1. BiTa3O9 (P21/m, monoclinic): hybrid DFT (HSE06) E_f -2.62 eV atom⁻¹
2. CmCo2 (I41/amd, tetragonal): DFT (r2SCAN) E_f -0.04 eV atom⁻¹
3. InIrO (P-3, trigonal), no spin: DFT (r2SCAN) E_f -0.88 eV atom⁻¹
4. SnGe2 (C2/m, monoclinic): DFT (r2SCAN) E_f 0.03 eV atom⁻¹
5. Al2Sn3N4 (P-3m1, trigonal): r2SCAN+rVV10 E_f -0.54 eV atom⁻¹
6. Zr4C3 (C2/c, monoclinic): DFT (r2SCAN) E_f -0.94 eV atom⁻¹
7. SrZrO3 (C2221): DFT (r2SCAN) E_f -3.43 eV atom⁻¹; vs experimental value: SrZrO3 (Pnma): formation enthalpy -1778.2 kJ/mol (298 K)
8. HgBeTe2 (I-42d, tetragonal): r2SCAN+rVV10 E_f -0.30 eV atom⁻¹
9. ordered ZnSnAs1.5P0.5 (Cc, monoclinic): r2SCAN+rVV10 E_f -0.25 eV atom⁻¹
10. V3Ni2Si (Fd-3m), no spin: DFT (r2SCAN) E_f -0.31 eV atom⁻¹
11. SrAcFe3O7 (P21, monoclinic): r2SCAN+U E_f -2.42 eV atom⁻¹
12. Pt2WO5 (P1): DFT (r2SCAN) E_f -1.30 eV atom⁻¹
13. AuGaHfS4 (Imma): r2SCAN+rVV10 E_f -0.85 eV atom⁻¹
14. GeV2O4 (Fd-3m, cubic): DFT (r2SCAN) E_f -2.14 eV atom⁻¹
15. YGaO3 (I41/a, tetragonal), no spin: DFT (r2SCAN) E_f -3.02 eV atom⁻¹
16. NbVO5 (Pc, monoclinic): DFT (r2SCAN) E_f -2.59 eV atom⁻¹